crystal & space group & case & functional & work function Φ [eV] \\
\hline
Co$_4$Fe$_2$GaSi & R$\bar{3}$m, No. 166 & (01$\bar{1}$5)-oriented surface & r²SCAN & 4.57 \\
Ti5GeSi2 & Cmcm & (001) surface & r²SCAN & 3.42 \\
NiAl2 & I4/mmm & (213) surface, no spin & r²SCAN & 4.30 \\
La$_5$Sb$_4$Te & Immm, No. 71 & (010)-oriented surface & r2SCAN+rVV10 & 3.39 \\
Nd$_3$Rh$_3$Si & Cmcm, No. 63 & (011)-oriented surface & r²SCAN & 2.72 \\
NZr$_4$ & Cmce, No. 64 & (010)-oriented surface & r2SCAN+rVV10 & 3.45 \\
Pd$_2$Se$_3$ & Pbcn, No. 60 & (100)-oriented surface & r2SCAN+rVV10 & 5.27 \\
Al$_2$OZr$_3$ & P4$_1$32, No. 213 & (100)-oriented surface & r²SCAN & 3.47 \\
Se$_3$Ta$_2$ & P2$_1$/m, No. 11 & (10$\bar{1}$)-oriented surface & r2SCAN+rVV10 & 4.61 \\
TaMo3 & Pm-3n & (100) surface & r²SCAN & 4.28 \\
Nb5Al2C3 & R-3m & (01-12) surface & r2SCAN+rVV10 & 4.06 \\
Ir$_2$SiZr & Cmcm, No. 63 & (132)-oriented surface & r²SCAN & 4.34 \\
Ti6Ga2O & Fm-3m & (111) surface & r²SCAN & 4.33 \\
Cs$_6$HgO$_2$ & P$\bar{3}$1m, No. 162 & (2$\bar{1}$$\bar{1}$1)-oriented surface & r2SCAN+rVV10 & 1.75 \\
Al$_2$Co$_3$Si & P4/mmm, No. 123 & (102)-oriented surface & r²SCAN & 4.77 \\
CNTi$_4$ & Imma, No. 74 & (110)-oriented surface & r²SCAN & 3.74 \\